{"formula": "PbBiF5", "sg": "P1", "xc": "r²SCAN shifted to the HSE06 gap", "refractive index at long wavelengths": 1.83, "electronic permittivity": 3.35, "refractive index at 589 nm": 1.86, "birefringence at long wavelengths": 0.028, "birefringence at 589 nm": 0.031, "Abbe number": 39}
{"formula": "CsAgO", "sg": "I4/mmm", "xc": "r²SCAN+rVV10 shifted to the HSE06 gap", "refractive index at long wavelengths": 1.96, "electronic permittivity": 3.86, "refractive index at 589 nm": 2.05, "birefringence at long wavelengths": 0.141, "birefringence at 589 nm": 0.181, "onset of direct absorption at 1 per μm [eV]": 3.24}
{"formula": "YbH2", "sg": "Pnma", "xc": "r²SCAN shifted to the HSE06 gap", "refractive index at long wavelengths": 2.83, "electronic permittivity": 8.01, "refractive index at 589 nm": 3.97, "birefringence at long wavelengths": 0.080, "birefringence at 589 nm": 0.270, "onset of direct absorption at 1 per μm [eV]": 1.93}
{"formula": "TiICl2", "sg": "P-1", "xc": "r²SCAN+U+rVV10 shifted to the HSE06 gap", "refractive index at long wavelengths": 2.06, "electronic permittivity": 4.23, "refractive index at 589 nm": 2.18, "birefringence at long wavelengths": 0.099, "birefringence at 589 nm": 0.139, "onset of direct absorption at 1 per μm [eV]": 2.49}
{"formula": "YAgF4", "sg": "P4/mmm", "xc": "r²SCAN shifted to the HSE06 gap", "refractive index at long wavelengths": 1.58, "electronic permittivity": 2.48, "refractive index at 589 nm": 1.59, "birefringence at long wavelengths": 0.003, "birefringence at 589 nm": 0.002, "Abbe number": 74}
{"formula": "CuZnO(AsO4)", "sg": "Pnnm", "xc": "r²SCAN shifted to the HSE06 gap", "refractive index at long wavelengths": 2.20, "electronic permittivity": 4.86, "refractive index at 589 nm": 2.75, "birefringence at long wavelengths": 0.388, "birefringence at 589 nm": 0.981, "onset of direct absorption at 1 per μm [eV]": 2.17}
{"formula": "B8O", "sg": "Cm", "xc": "r²SCAN shifted to the HSE06 gap", "refractive index at long wavelengths": 2.49, "electronic permittivity": 6.22, "refractive index at 589 nm": 2.58, "birefringence at long wavelengths": 0.011, "birefringence at 589 nm": 0.014, "Abbe number": 25}
{"formula": "CsGeBrF2", "sg": "P21/m", "xc": "r²SCAN+rVV10 shifted to the HSE06 gap", "refractive index at long wavelengths": 1.74, "electronic permittivity": 3.04, "refractive index at 589 nm": 1.79, "birefringence at long wavelengths": 0.298, "birefringence at 589 nm": 0.365, "Abbe number": 21}
{"formula": "α-Cd3TeO6", "xc": "r²SCAN shifted to the HSE06 gap", "refractive index at long wavelengths": 2.03, "electronic permittivity": 4.13, "refractive index at 589 nm": 2.09, "birefringence at long wavelengths": 0.021, "birefringence at 589 nm": 0.018, "onset of direct absorption at 1 per μm [eV]": 3.26}
{"formula": "YI3", "sg": "R-3", "xc": "r²SCAN+rVV10 shifted to the HSE06 gap", "refractive index at long wavelengths": 2.09, "electronic permittivity": 4.36, "refractive index at 589 nm": 2.18, "birefringence at long wavelengths": 0.025, "birefringence at 589 nm": 0.033, "Abbe number": 15}
{"formula": "Sr2YVO6", "sg": "C2/m", "xc": "r²SCAN shifted to the HSE06 gap", "refractive index at long wavelengths": 2.22, "electronic permittivity": 4.91, "refractive index at 589 nm": 2.34, "birefringence at long wavelengths": 0.017, "birefringence at 589 nm": 0.021, "Abbe number": 11}
{"formula": "C4H4O4Br2", "sg": "C2/c", "xc": "r²SCAN+rVV10 shifted to the HSE06 gap", "refractive index at long wavelengths": 1.73, "electronic permittivity": 3.00, "refractive index at 589 nm": 1.76, "birefringence at long wavelengths": 0.181, "birefringence at 589 nm": 0.201, "Abbe number": 40}
{"formula": "CaFeOS", "sg": "P63mc", "xc": "r²SCAN shifted to the HSE06 gap", "refractive index at long wavelengths": 2.17, "electronic permittivity": 4.71, "refractive index at 589 nm": 2.27, "birefringence at long wavelengths": 0.211, "birefringence at 589 nm": 0.278, "Abbe number": 12}
{"formula": "Sc2Br2Cl", "sg": "C2/m", "xc": "r²SCAN+rVV10 shifted to the HSE06 gap", "refractive index at long wavelengths": 2.62, "electronic permittivity": 6.89, "refractive index at 589 nm": 1.76, "birefringence at long wavelengths": 0.104, "birefringence at 589 nm": 0.383, "onset of direct absorption at 1 per μm [eV]": 1.27}
{"formula": "C5H4O4", "sg": "Cmcm", "xc": "r²SCAN+rVV10 shifted to the HSE06 gap", "refractive index at long wavelengths": 1.63, "electronic permittivity": 2.66, "refractive index at 589 nm": 1.65, "birefringence at long wavelengths": 0.286, "birefringence at 589 nm": 0.302, "Abbe number": 51}
{"formula": "C21H14N2O2", "sg": "P-1", "xc": "r²SCAN+rVV10 shifted to the HSE06 gap", "refractive index at long wavelengths": 2.11, "electronic permittivity": 4.47, "refractive index at 589 nm": 2.14, "birefringence at long wavelengths": 0.781, "birefringence at 589 nm": 1.065, "onset of direct absorption at 1 per μm [eV]": 1.88}